compound & symmetry & case & functional & result \\
\hline
CuDyTl$_{2}$Se$_{3}$ & R3m, rhombohedral & element: Cu & PBEsol, harmonic & lowest optical phonon frequency at Γ (PBEsol, negative if imaginary) 34 cm-1; PBEsol maximum zone-center phonon frequency without the nonanalytic term 217 cm-1; lowest phonon frequency at cell-doubling q-points (PBEsol, negative if imaginary) 20 cm-1; largest imaginary phonon frequency from PBEsol (shown as negative, 0 if none) 0 cm-1; ω$_{max}$ (PBEsol phonons) 237 cm-1; ⟨ω$_{ph}$⟩ from PBEsol 99 cm-1 \\
vacancy-ordered double perovskite Cs$_{2}$TeI$_{6}$ & - & element: Cs & PBEsol, harmonic & lowest optical phonon frequency at Γ (PBEsol, negative if imaginary) 12 cm-1; PBEsol maximum zone-center phonon frequency without the nonanalytic term 161 cm-1; lowest phonon frequency at cell-doubling q-points (PBEsol, negative if imaginary) 14 cm-1; largest imaginary phonon frequency from PBEsol (shown as negative, 0 if none) 0 cm-1; ω$_{max}$ (PBEsol phonons) 179 cm-1; ⟨ω$_{ph}$⟩ from PBEsol 61 cm-1 \\
DyCuS2 & R-3m & element: Cu & PBEsol, harmonic & lowest optical phonon frequency at Γ (PBEsol, negative if imaginary) 64 cm-1; PBEsol maximum zone-center phonon frequency without the nonanalytic term 430 cm-1; lowest phonon frequency at cell-doubling q-points (PBEsol, negative if imaginary) -11 cm-1; largest imaginary phonon frequency from PBEsol (shown as negative, 0 if none) -11 cm-1; ω$_{max}$ (PBEsol phonons) 449 cm-1 \\
CsCuS & Cmcm & element: Cu & PBEsol, harmonic & lowest optical phonon frequency at Γ (PBEsol, negative if imaginary) 33 cm-1; PBEsol maximum zone-center phonon frequency without the nonanalytic term 431 cm-1; lowest phonon frequency at cell-doubling q-points (PBEsol, negative if imaginary) 17 cm-1; largest imaginary phonon frequency from PBEsol (shown as negative, 0 if none) 0 cm-1; ω$_{max}$ (PBEsol phonons) 441 cm-1; ⟨ω$_{ph}$⟩ from PBEsol 138 cm-1 \\
TlLiI$_{2}$ & I4/mcm, tetragonal & element: Tl & PBEsol, harmonic & lowest optical phonon frequency at Γ (PBEsol, negative if imaginary) 24 cm-1; PBEsol maximum zone-center phonon frequency without the nonanalytic term 295 cm-1; lowest phonon frequency at cell-doubling q-points (PBEsol, negative if imaginary) 20 cm-1; largest imaginary phonon frequency from PBEsol (shown as negative, 0 if none) 0 cm-1; ω$_{max}$ (PBEsol phonons) 313 cm-1; ⟨ω$_{ph}$⟩ from PBEsol 102 cm-1 \\
PbInSrH & P3m1, trigonal & element: Sr & PBEsol, harmonic & lowest optical phonon frequency at Γ (PBEsol, negative if imaginary) 88 cm-1; PBEsol maximum zone-center phonon frequency without the nonanalytic term 1086 cm-1; lowest phonon frequency at cell-doubling q-points (PBEsol, negative if imaginary) 24 cm-1; largest imaginary phonon frequency from PBEsol (shown as negative, 0 if none) 0 cm-1; ω$_{max}$ (PBEsol phonons) 1168 cm-1; ⟨ω$_{ph}$⟩ from PBEsol 242 cm-1 \\
CsGeI3 & R3m & element: Cs & PBEsol, harmonic & lowest optical phonon frequency at Γ (PBEsol, negative if imaginary) 28 cm-1; PBEsol maximum zone-center phonon frequency without the nonanalytic term 103 cm-1; lowest phonon frequency at cell-doubling q-points (PBEsol, negative if imaginary) -1 cm-1; ω$_{max}$ (PBEsol phonons) 161 cm-1 \\
Cs$_{2}$PoBr$_{6}$ & Fm$\bar{3}$m, cubic & element: Cs & PBEsol, harmonic & lowest optical phonon frequency at Γ (PBEsol, negative if imaginary) 21 cm-1; PBEsol maximum zone-center phonon frequency without the nonanalytic term 174 cm-1; lowest phonon frequency at cell-doubling q-points (PBEsol, negative if imaginary) 19 cm-1; largest imaginary phonon frequency from PBEsol (shown as negative, 0 if none) 0 cm-1; ω$_{max}$ (PBEsol phonons) 198 cm-1; ⟨ω$_{ph}$⟩ from PBEsol 75 cm-1 \\